Calculations on GaBe3Ni4 (space group Im-3m) with PBEsol yield a net magnetic moment μ of 0.00 μB per atom.
With r2SCAN, we obtain for ordered LuI2.5Cl0.5 (space group C2) a net magnetic moment μ of 0.00 μB per atom.
With r2SCAN, we obtain for CuZn2Ga (space group Fm-3m) a net magnetic moment μ of 0.00 μB per atom.
With r²SCAN+rVV10, we obtain for Zn5(NO3)2(OH)8·2H2O (space group C2/m) a net magnetic moment μ of 0.00 μB per atom.
Calculations on USi3 (space group Pm-3m) with r2SCAN yield a net magnetic moment μ of 0.00 μB per atom.
With rev-vdW-DF2, we obtain for Ge4AsTe4 (space group Cm) a net magnetic moment μ of 0.00 μB per atom.
With r2SCAN, we obtain for Zr3Ti2NbO (space group Fd-3m) a net magnetic moment μ of 0.05 μB per atom.
With r²SCANh, we obtain for Sn2Ag3Si3P6 (space group I-43m) a net magnetic moment μ of 0.00 μB per atom.